First-principles data

| formula | case | theory | remark | log10 r (r in s⁻¹ per free site), from the gas phase at 1 Torr and 400 °C | log10 r (r in s⁻¹ per free site), from the gas phase at 1 Torr and 600 °C | log10 r (r in s⁻¹ per free site), from the gas phase at 1 Torr and 800 °C | log10 r (r in s⁻¹ per free site), from the gas phase at 1 Torr and 1000 °C | log10 of the rate constant in s⁻¹ from the adsorbed state at 400 °C | log10 of the rate constant in s⁻¹ from the adsorbed state at 600 °C |
|---|---|---|---|---|---|---|---|---|---|
| H/Si(110) surface, H-covered everywhere but the reaction site | reaction SiH3Cl(g) → SiH3* + Cl* (dissociative adsorption) at two bonded surface atoms (bare Si and bare Si), 1.25 nm² surface cell | transition-state theory on HSE06-D3(BJ)//r2SCAN+rVV10 with a CCSD(T) cluster correction | r2SCAN+rVV10 missed its lab check on barriers | 2.4 | 2.3 | 2.2 | 2.2 | 10.2 | 10.6 |